Simulation summary

At the r2SCAN+rVV10 level, a C atom (in a molecule with no bond to the surface; bonded to 3 H and C) of intact adsorbed EtCOOH on α-cristobalite SiO$_{2}$(101) surface with 4.9 single silanol groups per nm² (adsorbed at a surface density of 0.61 × 10¹⁴ per cm²) shows a bonded C–H distance of 1.09 Å, a C–C bond length of 1.52 Å and a Δz above the uppermost heavy atom of the adsorbate-free surface of 1.5 Å.

At the r2SCAN+rVV10 level, the reaction Hf(NMe2)4 → Hf(NMe2)3* + NMe2* (Hf(NMe2)4 = tetrakis(dimethylamido)hafnium) at a full inhibitor layer of 3-hexyne (bound by hexyne + H* → C6H11*; 2.8 per nm²) on Cu$_{2}$O(100) surface bearing 5.6 bridging OH groups per nm², representing the native oxide of copper (A = 1.43 nm² per cell) (remark: an unconfirmed saddle) shows a reacting Hf-O distance at the transition state of 2.95 Å, a reacting N-Cu distance at the transition state of 2.19 Å and a reacting Hf-N distance at the transition state of 2.17 Å.

At the harmonic transition-state theory on rev-vdW-DF2 level, the reaction MoH2Cp2* + H* → MoH2(Cp)* + CpH* on Mo(321) (remark: this method missed its lab check on barriers; only an estimate, as no saddle converged) shows a 200 °C forward rate constant per site at unit coverages, log10(k/s⁻¹) of -5.4, a 300 °C forward rate constant per site at unit coverages, log10(k/s⁻¹) of -2.4, a 400 °C forward rate constant per site at unit coverages, log10(k/s⁻¹) of -0.2 and a log10 of the backward rate constant in site⁻¹ s⁻¹ at 300 °C and unit coverages of -6.7.

According to CCSD(T)//ωB97X-D3(BJ), the gas-phase dissociative ionization e⁻ + CuCp → Cu + Cp⁺ + 2 e⁻ (remark: not checked against measurements) has a reaction threshold energy from thermochemistry at 0 K of 11.02 eV.

According to r2SCAN with spin–orbit coupling + Boltzmann transport with a constant mean free path, tetragonal W$_{5}$Si$_{3}$ (r2SCAN-relaxed structure) (remark: the same calculation in r2SCAN missed its lab check) has a Hall carrier density at 295 K from the absolute value of the average Hall coefficient of 2.07 ×10²² cm⁻³ and a Hall mobility per nanometre of carrier mean free path (T = 295 K) of 1.79 cm²/(V s).

According to harmonic transition-state theory on RPBE//rev-vdW-DF2, Al(N(CH$_{3}$)$_{2}$)2(Me-amd)(ad) → Al(N(CH$_{3}$)$_{2}$)(Me-amd)(ad) + N(CH$_{3}$)$_{2}$(ad) (IrAl(110) slab, Al/Ir termination) (Me-amd: N,N'-dimethylacetamidinate) has a log10 of the forward rate coefficient in s⁻¹ at 200 °C of 7.3, a log10 of the forward rate coefficient in s⁻¹ at 300 °C of 8.8, a log10 of the forward rate coefficient in s⁻¹ at 400 °C of 9.8, a log10 of the backward rate constant in site⁻¹ s⁻¹ at 300 °C and unit coverages of 0.4 and a log10 of the probability of reaction per surface impingement from the gas at 300 °C of -11.9.

According to LC-ωPBE-D3(BJ)/SMD//B3LYP-D4, the aqueous cleavage of the Si-O bond of Si(CH(CH3)2)(OH)2-OSiH3 (a cluster model of a low-k film or a silane's monolayer) by HF (3 additional explicit water molecules, 1 M etchant, associative mechanism) (remark: this method missed its lab check; the change with temperature is unreliable) has a per-bond log10 TST rate (rate in s⁻¹) for 1 M etchant at T = 80 °C of 0.8.

At the ωB97M-V//ωB97X-D3(BJ) level, the dissociation of GaI$_{2}$⁻ into GaI and I⁻ in the gas phase (remark: not checked against measurements) shows a 0 K dissociation energy of 1.22 eV.

At the ωB97M-V//ωB97X-D3(BJ) level, the gas-phase reaction e + InOF → InO + F⁺ + 2e (remark: not checked against measurements) shows a reaction threshold energy from thermochemistry at 0 K of 21.31 eV.

According to r2SCAN+rVV10 + transition-state theory with a kT/h prefactor, a Si dangling bond (backed by two Si and one Ge, a centre of the Pb family) near the interface of SiO2 on Si0.75Ge0.25(001) strained to Si (0.9 Å into the Si0.75Ge0.25 from interface 1, total charge 0, reaction: Si-H + H′2 → Si-H′ + HH′) (remark: one path at one site in one model; the same calculation in HSE06 missed its lab check) has a log10(k$_{forward}$ [s⁻¹]), ZPE included, at 125 °C of -18.1, a log10(k$_{forward}$ [s⁻¹]), ZPE included, at 400 °C of -5.2, a log10 k_−1 (k_−1 in s⁻¹, reverse step, ZPE-corrected) at 125 °C of -16.9 and a log10 k_−1 (k_−1 in s⁻¹, reverse step, ZPE-corrected) at 400 °C of -4.5.

At the r2SCAN+rVV10//rev-vdW-DF2 level, CCHCHCHCHCC adsorbed on the Ru (10$\bar{1}$5) facet (remark: the same calculation in rev-vdW-DF2 missed its lab check) shows a formation energy relative to CH$_{4}$(g) and H$_{2}$(g) of 6.61 eV.

According to DD-PBE0 on HSE06 geometries, V$_{O}$ in rutile TiO$_{2}$ in P4$_{2}$/mnm (charge state +1, total spin 1/2, point group approx. Cs) (remark: the defect's images may have set the spin's place; its structure isn't quite that of the measured centre) has a spin population summed over all O atoms of 0.04 electrons and a spin population summed over all Ti atoms of 0.96 electrons.

At the rev-vdW-DF2 level, the reaction CH2CH* → C2H2* + H* on Co/Si-terminated CoSi(100) (remark: this method missed its lab check) shows a barrier height from the adsorbed reactant to the transition state of 1.44 eV.

At the HISS level, H$_{i}$ in GaN (total magnetization (μB): 1 for q = 0, 0 for q = -1) (remark: one charge is never the lowest (negative U); such values missed their lab check) shows a reorganisation energy λ for q = 0, starting at the q = -1 equilibrium geometry of 1.03 eV, a Huang–Rhys factor on the q = 0 potential energy surface, starting from the q = -1 structure of 24, an effective phonon energy ħΩ in charge state 0, along the 0/-1 configuration coordinate of 39 meV, a reorganisation energy λ for q = -1, starting at the q = 0 equilibrium geometry of 1.23 eV, a Huang–Rhys factor on the q = -1 potential energy surface, starting from the q = 0 structure of 26 and an effective phonon energy ħΩ in charge state -1, along the 0/-1 configuration coordinate of 45 meV.

According to ωB97M-V/SMD//B3LYP-D4, the first transition state in the aqueous cleavage of the Si-F bond of Si(OSiH3)(OH)2-F (a cluster model of fluorinated SiO2) by water (helped by HF) (3 further explicit waters, etchant at 1 mol/L, associative path; at this point: Si-O forms and H transfer) has a Si–F(leaving group) Wiberg bond index of 0.51, an IAO partial charge of the central Si of 1.92 e, an IAO partial charge of the leaving fluorine atom of -0.63 e and a WBI(Si–O, forming) of 0.38.

At the transition-state theory on rev-vdW-DF2//r2SCAN+rVV10 level, the ligand transfer Cl* + Hhfac → hfac* + HCl, which hands hfac to a top Hf atom (originally bonded to 4 O and 3 Cl) on m-HfO$_{2}$($\bar{1}$11) chlorinated to 9.2 Cl per nm² (surface area of 1.31 nm² per cell) (remark: r2SCAN+rVV10 missed its lab check on barriers; a lower path may exist; includes the strain of a crowded layer; the saddle may be that of another motion) shows a log10 r (r in s⁻¹ per free site) from the gas phase at 1 Torr, 150 °C of -10.2, a log10 r (r in s⁻¹ per free site) from the gas phase at 1 Torr, 250 °C of -8.3, a log10 r (r in s⁻¹ per free site) from the gas phase at 1 Torr, 350 °C of -6.9, a log10 k (k in s⁻¹) at 150 °C, starting from the adsorbed state of -2.2, a log10 k (k in s⁻¹) at 250 °C, starting from the adsorbed state of 0.6 and a log10 k (k in s⁻¹) at 350 °C, starting from the adsorbed state of 2.5.

At the PBEsol level, LuAlSi in Cmcm (r2SCAN-relaxed structure, a < c < b) shows a ρλ along the a axis at constant λ of 12.5 ×10⁻¹⁶ Ω m², a (ρ₀λ)_b, constant mean free path of 29.2 ×10⁻¹⁶ Ω m², a (ρ₀λ)_c, constant mean free path of 20.4 ×10⁻¹⁶ Ω m² and a ρ·λ (constant-MFP model, with ρ taken as 3/Tr σ) of 18.4 ×10⁻¹⁶ Ω m².

At the ωB97X-D3(BJ) level, a ligand-transfer intermediate in the gas-phase reaction NbCl$_{5}$ + BH$_{3}$ → NbHCl$_{4}$ + BH$_{2}$Cl (on the singlet surface, new bonds made with the old ones still present) shows a r(B–Cl) for the bond made in the reaction of 1.93 Å and a Mayer bond order (MBO) of the B–Cl bond created during the reaction of 0.73.

According to r2SCAN+rVV10//rev-vdW-DF2, Br atom transfer from adsorbed MoBr$_{4}$ to the Si-terminated (112) surface of tetragonal MoSi$_{2}$, leaving MoBr$_{3}$* (remark: this method puts whole depositions too far uphill) has a Δ$_{r}$E for separately adsorbed species of -2.07 eV.

At the r²SCAN level, polar o-Hf$_{0.5}$Zr$_{0.5}$O$_{2}$ with 6.25% of the cations replaced by Gd and 1.56% of the O sites left vacant as compensation ((111) epitaxial film, -2% biaxial strain, alloy modeled by one Hf$_{15}$Zr$_{15}$Gd$_{2}$O$_{63}$ SQS) (remark: not checked against measurements) shows a tr(ε^S)/3 (static, relative) of 22.9, an ε$_{⊥}$ (static, normal to the film plane, fixed strain) of 23.8, an orientationally averaged ε$_{∞}$ of 4.82, a low-frequency dielectric constant along [100], the long axis, at constant strain of 19.7, an ε$_{b}$ at fixed strain (static) of 23.8 and an ε$_{cc}$(0) at fixed strain, c being the polar axis of 25.1.

At the rev-vdW-DF2 level, CH$_{3}$CH(CH$_{3}$)O adsorbed on the Rh (111) facet shows a net adsorbate charge (Bader partitioning of the electron density) of -0.39 e, an adsorbate-induced work function change, one adsorbate per 1.01 nm² of -0.79 eV and a highest adsorbate normal-mode frequency (harmonic approximation) of 3016 cm^-1.

According to PBEsol, PtSn$_{4}$ in Ccce (after r2SCAN structural relaxation, unit cell with c < a < b) has a G/A (ballistic) across (111) of 0.341 ×10¹⁵ S/m².

According to PBEsol (partly with r2SCAN force constants) + T-matrix and Boltzmann transport, Ge on Zn's site in ZnInGaO4 in R3m (ordered model, charge +2, no free-carrier scattering, 1e20 defects/cm³) (remark: the same calculation in r2SCAN missed its lab check on dopants that give free carriers; the defect's scattering is probably a little low; the real, disordered material conducts heat much less well) has a κ$_{L}$ (⊥ c, 300 K) of 22.0 W m⁻¹ K⁻¹ and a phonon thermal conductivity parallel to the c-axis at T = 300 K of 16.1 W m⁻¹ K⁻¹.

According to PBE0-D3(BJ)//ωB97X-D3(BJ), cleavage of the NO$_{2}$–OH bond in gas-phase HNO$_{3}$ (parent molecule: nitric acid) (remark: not checked against measurements) has a 0 K bond dissociation energy of 2.07 eV.